With DFT (r2SCAN), we obtain for a (10-10)-oriented SiSn surface (P-3m1, trigonal) (14.7 Å film, hydrogen-capped) an E_surf with the bulk solid and H2 molecules as reference states of 0.282 J/m^2. Calculations on a (100)-oriented surface of Ge (germanium) (P43212, tetragonal) (5.9 Å film, hydrogen-capped) with rMS-RPBEl (remark: doubtful: it includes the strain energy of another functional's geometry) yield an E_surf with the bulk solid and H2 molecules as reference states of 0.381 J/m^2. Calculations on a (010)-oriented GeSi5 surface (Pmn21, orthorhombic) (11.6 Å film, hydrogen-capped) with DFT (LDA) (remark: doubtful: it includes the strain energy of another functional's geometry) yield an E_surf with the bulk solid and H2 molecules as reference states of 0.201 J/m^2. Calculations on a (110)-oriented SnGe2 surface (Imma, orthorhombic) (11.9 Å film, hydrogen-capped) with hybrid DFT (HSE06) (remark: doubtful: it includes the strain energy of another functional's geometry) yield an E_surf with the bulk solid and H2 molecules as reference states of 0.323 J/m^2. With DFT (r2SCAN), we obtain for a (110)-oriented SnGe3 surface (Imm2, orthorhombic) (11.9 Å film, hydrogen-capped) an E_surf with the bulk solid and H2 molecules as reference states of 0.433 J/m^2. Calculations on a (10-10)-oriented SnGe surface (P63/mmc, hexagonal) (11.2 Å film, hydrogen-capped) with optB88-vdW (remark: doubtful: it includes the strain energy of another functional's geometry) yield an E_surf with the bulk solid and H2 molecules as reference states of 0.505 J/m^2. With DFT (LDA), we obtain for a (010)-oriented surface of Si (silicon) (C2/m, monoclinic) (7.7 Å film, hydrogen-capped) (remark: doubtful: it includes the strain energy of another functional's geometry) an E_surf with the bulk solid and H2 molecules as reference states of 0.058 J/m^2. With DFT-PBEsol, we obtain for a (311)-oriented diamond cubic tin surface (9.9 Å film, hydrogen-capped) an E_surf with the bulk solid and H2 molecules as reference states of 0.575 J/m^2. Calculations on a (010)-oriented SnSiGe2 surface (Pmc21, orthorhombic) (14.2 Å film, hydrogen-capped) with vdW-DF2 (remark: doubtful: it includes the strain energy of another functional's geometry) yield an E_surf with the bulk solid and H2 molecules as reference states of 0.370 J/m^2. Calculations on a (100)-oriented Ge5Si surface (P21/m, monoclinic) (13.8 Å film, hydrogen-capped) with MS1 (remark: doubtful: it includes the strain energy of another functional's geometry) yield an E_surf with the bulk solid and H2 molecules as reference states of 0.278 J/m^2. With r2SCAN+rVV10+SOC, we obtain for the (101) surface of Ge4Si (I41/amd) (11.8 Å film, hydrogen-capped) (remark: doubtful: it includes the strain energy of another functional's geometry) an E_surf with the bulk solid and H2 molecules as reference states of 0.408 J/m^2. Calculations on a (010)-oriented SnGe5 surface (P21/m, monoclinic) (8.2 Å film, hydrogen-capped) with r2SCAN+rVV10 (remark: doubtful: it includes the strain energy of another functional's geometry) yield an E_surf with the bulk solid and H2 molecules as reference states of 0.438 J/m^2. Calculations on the (001) surface of Ge2Si5 (C2/m) (17.6 Å film, hydrogen-capped) with SevenNet-l3i5 (machine-learned potential) yield an E_surf with the bulk solid and H2 molecules as reference states of 0.166 J/m^2. With MS1, we obtain for a (100)-oriented SnGe4Si surface (I-4m2, tetragonal) (8.2 Å film, hydrogen-capped) (remark: doubtful: it includes the strain energy of another functional's geometry) an E_surf with the bulk solid and H2 molecules as reference states of 0.164 J/m^2. Calculations on a (010)-oriented SnSi2Ge3 surface (Cmc21, orthorhombic) (10.5 Å film, hydrogen-capped) with WC (remark: doubtful: it includes the strain energy of another functional's geometry) yield an E_surf with the bulk solid and H2 molecules as reference states of 0.240 J/m^2.